DFT results

HSE06 predicts that In2Ta3Cl9 (C2/m) has a calculated band gap of 1.67 eV.
r²SCAN+U predicts that VOCl2 (Ama2) has a density of 2.88 g/cm³ and an energy above competing phases of 23 meV/atom. In the lab, VOCl2 (Immm) shows a density of 2.88 g/cm³ (293 K, pycnometry).
HSE06 predicts that potassium tantalum fluoride (KTaF$_6$) (R$\bar{3}$) has a calculated least direct gap of 8.65 eV, a density of 4.16 g/cm³ and an energy above competing phases of 25 meV/atom.
PBE predicts that sodium europium telluride (Na$_4$EuTe$_3$) (I4/mcm) has a net magnetic moment of 0.86 μB per atom.